crystal	symmetry	method	result
PdOsLu	P1, no. 1	r²SCAN	formation energy -0.59 eV per atom
Pd3CdTe4	C2/m, no. 12	r²SCAN+rVV10	volume 22.9 Å³ per atom